DFT results

TASK gives interstitial hydrogen close to the interface between Al2O3 and In0.5Ga0.5As(110) (6.0 Å into the amorphous Al2O3 from interface 2, the lower (110) face of In0.5Ga0.5As against Al2O3, bonded to 1 O at charge +1, bonded to 2 Al at charge -1) (remark: one site in one model; shallow levels aren't counted; includes a wider rearrangement of the stack; its depth differs with its charge) an equilibrium trap charge state with the Fermi level at Ev of In0.5Ga0.5As of 1 e and a most stable defect charge when the Fermi energy is at the bottom of the In0.5Ga0.5As conduction band of -1 e.